{"formula": "NaCl-type AlN with 6.25% Zn and 2.08% Mo substitution on the cation sublattice", "case": "stress-free, one quasi-random Al44Zn3MoN48 cell", "xc": "HSE06 on r2SCAN+rVV10 geometries", "remark": "the same calculation in r2SCAN+rVV10 missed its lab check", "energy relative to the wurtzite-type (B4) structure [meV per formula unit]": 309.3}
{"formula": "planar-constrained hexagonal h-AlN with 33.3% of the cations replaced by Zn and 16.7% by V", "case": "stress-free, one quasi-random Al24Zn16V8N48 cell", "xc": "r²SCAN", "remark": "not checked against measurements", "energy relative to the wurtzite-type (B4) structure [meV per formula unit]": 189.9}
{"formula": "NaCl-type AlN with 33.3% Mg and 16.7% V substitution on the cation sublattice", "case": "stress-free, one quasi-random Al24Mg16V8N48 cell", "xc": "r²SCAN", "remark": "the same calculation in r2SCAN+rVV10 missed its lab check", "energy relative to the wurtzite-type (B4) structure [meV per formula unit]": 88.7}
{"formula": "NaCl-type Al0.67Sc0.33N with 4.17% Ca and 4.17% Si substitution on the cation sublattice", "case": "stress-free, one quasi-random Al28Sc16Si2Ca2N48 cell", "xc": "LDA", "remark": "the same calculation in r2SCAN+rVV10 missed its lab check", "energy relative to the wurtzite-type (B4) structure [meV per formula unit]": 39.0}
{"formula": "Ca-doped zinc-blende ZnO (8.33% of cations replaced)", "case": "stress-free, one quasi-random Zn44Ca4O48 cell", "xc": "HSE06 on r2SCAN+rVV10 geometries", "remark": "not checked against measurements", "energy relative to the wurtzite-type (B4) structure [meV per formula unit]": 28.9}
{"formula": "rock salt Ga0.75Sc0.25N with Y on 16.7% of the cation sites", "case": "stress-free, one quasi-random Ga28Sc12Y8N48 cell", "xc": "r2SCAN+rVV10", "remark": "this method missed its lab check", "energy relative to the wurtzite-type (B4) structure [meV per formula unit]": 280.6}
{"formula": "NaCl-type AlN with 25% Zn and 25% Hf substitution on the cation sublattice", "case": "stress-free, one quasi-random Al24Zn12Hf12N48 cell", "xc": "HSE06 on r2SCAN+rVV10 geometries", "remark": "the same calculation in r2SCAN+rVV10 missed its lab check", "energy relative to the wurtzite-type (B4) structure [meV per formula unit]": 198.2}
{"formula": "Al-doped zinc-blende Ga0.75Sc0.25N (16.7% of cations replaced)", "case": "stress-free, one quasi-random Ga28Sc12Al8N48 cell", "xc": "HSE06 on r2SCAN+rVV10 geometries", "remark": "not checked against measurements", "energy relative to the wurtzite-type (B4) structure [meV per formula unit]": 59.7}
{"formula": "cubic zinc-blende AlN with 8.33% of the cations substituted by Ca and 8.33% by Ti", "case": "stress-free, one quasi-random Al40Ca4Ti4N48 cell", "xc": "LDA", "remark": "not checked against measurements", "energy relative to the wurtzite-type (B4) structure [meV per formula unit]": 49.3}
{"formula": "NaCl-type AlN with 8.33% Mg and 4.17% Ta substitution on the cation sublattice", "case": "stress-free, one quasi-random Al42Mg4Ta2N48 cell", "xc": "r²SCAN", "remark": "the same calculation in r2SCAN+rVV10 missed its lab check", "energy relative to the wurtzite-type (B4) structure [meV per formula unit]": 292.1}
{"formula": "La-doped zinc-blende Al0.75Sc0.25N (4.17% of cations replaced)", "case": "stress-free, one quasi-random Al34Sc12La2N48 cell", "xc": "LDA", "remark": "not checked against measurements", "energy relative to the wurtzite-type (B4) structure [meV per formula unit]": 108.3}
{"formula": "cubic zinc-blende AlN with 16.7% of the cations substituted by Mg and 16.7% by Zr", "case": "stress-free, one quasi-random Al32Mg8Zr8N48 cell", "xc": "GGA-PBEsol", "remark": "not checked against measurements", "energy relative to the wurtzite-type (B4) structure [meV per formula unit]": 58.8}
{"formula": "planar-constrained hexagonal h-AlN with 8.33% of the cations replaced by Ca and 8.33% by Si", "case": "stress-free, one quasi-random Al40Ca4Si4N48 cell", "xc": "r2SCAN+rVV10", "remark": "not checked against measurements", "energy relative to the wurtzite-type (B4) structure [meV per formula unit]": 244.5}
{"formula": "B1-phase GaN with Sc occupying 33.3% of cation sites", "case": "stress-free, one quasi-random Ga32Sc16N48 cell", "xc": "r²SCAN", "remark": "the same calculation in r2SCAN+rVV10 missed its lab check", "energy relative to the wurtzite-type (B4) structure [meV per formula unit]": 420.9}
{"formula": "rock salt AlN with Zr on 6.25% of the cation sites and compensating vacancies on 2.08% of the cation sites", "case": "stress-free, one quasi-random Al44Zr3N48 cell", "xc": "LDA", "remark": "the same calculation in r2SCAN+rVV10 missed its lab check", "energy relative to the wurtzite-type (B4) structure [meV per formula unit]": 143.4}
{"formula": "planar-constrained hexagonal h-GaN with 33.3% of the cations replaced by Zn and 16.7% by Nb", "case": "stress-free, one quasi-random Ga24Zn16Nb8N48 cell", "xc": "LDA", "remark": "not checked against measurements", "energy relative to the wurtzite-type (B4) structure [meV per formula unit]": 200.0}
{"formula": "Gd-doped zinc-blende Al0.67Sc0.33N (12.5% of cations replaced)", "case": "stress-free, one quasi-random Al26Sc16Gd6N48 cell", "xc": "r²SCAN", "remark": "not checked against measurements", "energy relative to the wurtzite-type (B4) structure [meV per formula unit]": 139.2}
{"formula": "B1-phase AlN with Y occupying 25% of cation sites", "case": "stress-free, one quasi-random Al36Y12N48 cell", "xc": "HSE06 on r2SCAN+rVV10 geometries", "remark": "the same calculation in r2SCAN+rVV10 missed its lab check", "energy relative to the wurtzite-type (B4) structure [meV per formula unit]": 346.9}
{"formula": "Lu-doped zinc-blende Ga0.75Sc0.25N (4.17% of cations replaced)", "case": "stress-free, one quasi-random Ga34Sc12Lu2N48 cell", "xc": "HSE06 on r2SCAN+rVV10 geometries", "remark": "not checked against measurements", "energy relative to the wurtzite-type (B4) structure [meV per formula unit]": 66.8}
{"formula": "La-doped layered hexagonal Al0.67Sc0.33N (12.5% of cation sites, layers held flat)", "case": "stress-free, one quasi-random Al26Sc16La6N48 cell", "xc": "r²SCAN", "remark": "not checked against measurements", "energy relative to the wurtzite-type (B4) structure [meV per formula unit]": 140.1}
{"formula": "layered hexagonal (held flat) AlN with Yb on 8.33% of the cation sites", "case": "stress-free, one quasi-random Al44Yb4N48 cell", "xc": "GGA-PBEsol", "remark": "not checked against measurements", "energy relative to the wurtzite-type (B4) structure [meV per formula unit]": 168.6}
{"formula": "B3-type GaN:Zr with cation-site occupancies of 18.8% Zr and 6.25% compensating vacancies", "case": "stress-free, one quasi-random Ga36Zr9N48 cell", "xc": "GGA-PBEsol", "remark": "not checked against measurements", "energy relative to the wurtzite-type (B4) structure [meV per formula unit]": 44.5}
{"formula": "zinc blende GaN with Zn on 4.17% of the cation sites and O on 4.17% of the anion sites", "case": "stress-free, one quasi-random Ga46Zn2N46O2 cell", "xc": "LDA", "remark": "not checked against measurements", "energy relative to the wurtzite-type (B4) structure [meV per formula unit]": 10.3}
{"formula": "zinc blende GaN with Y on 16.7% of the cation sites", "case": "stress-free, one quasi-random Ga40Y8N48 cell", "xc": "GGA-PBEsol", "remark": "not checked against measurements", "energy relative to the wurtzite-type (B4) structure [meV per formula unit]": 43.1}